Calculated properties

According to LDA, the (10-11) surface of Sc2C (R-3m) (14.1 Å film) has a vacuum work function of 3.00 eV.
According to HSE06, the (110) surface of Mg4GaSn5 (P4/mmm) (4.7 Å film) has a vacuum work function of 4.24 eV.